Compound & System & Theory & Mean length of the S-Ru bonds to the surface [Å] & Mean Bader charge of a molecule's largest adsorbed fragment [e] & Change in the cell's dipole moment from the uninhibited surface (positive if its positive end points outward) [e Å] \\
\hline
Ru(0001) (clean surface) & inhibitor layer of diethyl disulfide (bound by Et2S2 → 2 C2H5S*), 1.57 nm² surface unit cell, packing density 0.6 molecules/nm² & r2SCAN+rVV10 & 2.29 & -0.27 & 0.95 \\